According to hybrid DFT (HSE06), CoFe<sub>5</sub>Te<sub>6</sub> [R-3, No. 148] has a calculated energy band gap of 0.0 eV.

At the hybrid DFT (HSE06) level, AsCuMn [P4/nmm, No. 129] ((001) in-plane biaxial strain of -2%) (remark: not the ground state; doubtful: it relaxed to a cell whose proportions differ from the given one's by over 8%) shows a calculated energy band gap of 0.0 eV.

According to hybrid DFT (HSE06), Mg4HgS2Se3 [R3m] (+1.2% shear strain between [11-20] and [0001]) has a calculated energy band gap of 1.7 eV.

According to hybrid DFT (HSE06), Cd<sub>4</sub>Mg<sub>2</sub>S<sub>3</sub>Se<sub>3</sub> [P3m1, No. 156] has a calculated energy band gap of 2.0 eV.

At the HSE12s level, Pt<sub>2</sub>Ta [Immm, No. 71] shows a calculated energy band gap of 0.0 eV.

At the HISS level, N<sub>3</sub>NbTiZr [P312, No. 149] shows a calculated energy band gap of 0.0 eV.

According to PBEsol+SOC, D03 AlCu<sub>3</sub> has a calculated energy band gap of 0.0 eV.

At the rVV10 level, F<sub>4</sub>In<sub>2</sub>Sr [I4/mmm, No. 139] shows a calculated energy band gap of 1.8 eV.

According to hybrid DFT (HSE06), AgAlSSe [I2<sub>1</sub>2<sub>1</sub>2<sub>1</sub>, No. 24] has a calculated energy band gap of 2.7 eV.

According to DFT (r2SCAN), Cu<sub>5</sub>Ni [C2/m, No. 12] has a calculated energy band gap of 0.0 eV.

According to hybrid DFT (HSE06), AgGa<sub>2</sub>LiTe<sub>4</sub> [I-4, No. 82] (+1.2% uniaxial deformation along [110]) has a calculated energy band gap of 1.9 eV.

At the hybrid DFT (HSE06) level, Nb<sub>4</sub>Ti [R-3m, No. 166] shows a calculated energy band gap of 0.0 eV.